Computed values

PBE0-D3(BJ) gives gaseous CaEt2 a Ca-C distance (centre to ligand) of 2.344 Å, an intrinsic atomic orbital charge on the central Ca of 1.72 e and a Bader charge on the central Ca of 1.49 e.
PBE0-D3(BJ) predicts that gaseous CaMe2 has a Ca-C distance (centre to ligand) of 2.380 Å, an intrinsic atomic orbital charge on the central Ca of 1.64 e and a Bader charge on the central Ca of 1.51 e.
PBE0-D3(BJ) gives gaseous Ca(dmp)2 (dmp: 3-dimethylaminopropyl) a Ca-C distance (centre to ligand) of 2.462 Å, a Ca-N distance (centre to ligand) of 2.492 Å, an intrinsic atomic orbital charge on the central Ca of 1.67 e and a Bader charge on the central Ca of 1.54 e.